First-principles data

Formula & Case & Theory & Restoring force on the GeCl group at t = 15.48 fs [eV/Å] & Restoring force on the GeCl group at t = 31.79 fs [eV/Å] & Restoring force on the GeCl group at t = 50.4 fs [eV/Å] & Restoring force on the GeCl group at t = 76.49 fs [eV/Å] & Restoring force on the GeCl group at t = 100.34 fs [eV/Å] & Restoring force on the GeCl group at t = 132.13 fs [eV/Å] \\
\hline
H-terminated Si$_{0.5}$Ge$_{0.5}$(100)-(2×1), one H per dimer atom, with Cl replacing H at 6.5 nm⁻² & recoil ejection of GeCl from the surface, single trajectory, E$_{recoil}$ = 7.012 eV, GeCl kicked collectively along the outward normal, 2 Ge–Ge + 1 Ge–Si bonds to the surface, Ge depth 2.05 Å below the top atom, cell area 1.22 nm², 0 K & r2SCAN molecular dynamics & 2.90 & 3.81 & 1.98 & 1.03 & 0.99 & 0.93 \\